Simulation summary

When missing O atom with 2 H atoms added, near the boundary of amorphous HfO2 on amorphous InGa3Zn2O8 (0.1 Å into the amorphous HfO2 from interface 2) is calculated with DFT (r2SCAN) (remark: one site in one model; one charge is only metastable; the glass itself may hold the carrier; includes a wider rearrangement of the stack; the same calculation in HSE06 missed its lab check), the thermodynamic transition level ε(+2/0) relative to the valence band maximum of amorphous InGa3Zn2O8 is 2.65 eV.

When hydrogen interstitial near the heterointerface of an amorphous Al2O3 film on amorphous InGa3Zn2O8 (4.0 Å into the amorphous InGa3Zn2O8 from interface 1, bonded to 1 O at charge +1, bonded to 1 Ga + 1 Zn at charge -1) is calculated with HISS (remark: one site in one model; one charge is only metastable; includes a wider rearrangement of the stack; the same calculation in HSE06 missed its lab check), the thermodynamic transition level ε(+1/0) relative to the valence band maximum of amorphous InGa3Zn2O8 is 6.83 eV.